Compound  Space group  Method  Result
Ti2PtSe6  C2/m  LDA  calculated band gap 0.00 eV
Nb3Ba4LiO12  Im-3m  SevenNet-0 (machine-learned potential)  lowest optical phonon at the zone centre (negative if imaginary) -141.7 cm⁻¹